According to r2SCAN ΔSCF on r2SCAN+rVV10 geometries, a Cl atom (in a molecule with no bond to the surface; bonded to Hf; accepting 2 H bonds from O) of intact adsorbed HfCp2Cl2 on OH-terminated amorphous SiO<sub>2</sub> (4.1 OH nm⁻²) (coverage 0.69 per nm²) (remark: its lab check passed, but had no case like this; one small patch, and a learned potential made the glass; the surface is metastable, as it has a lower form) has a Cl 2p3/2 core-electron binding energy (CEBE) from the adsorbate-free substrate's vacuum level on a scale anchored to one measured line of 204.51 eV.
According to HSE06 on r2SCAN+rVV10 geometries, a freestanding (100)-oriented ZrO<sub>2</sub> thin film 6 cation layers thick, cut from the ferroelectric orthorhombic Pca2_1 phase (polar axis c, with 2 NH3 taken up on each face per 26 Å² cell) (remark: this method missed its lab check; sensitive to the arrangement of H; the k-mesh can miss a band edge) has a bulk-referenced ionization potential (average of the two surfaces) of 4.99 eV.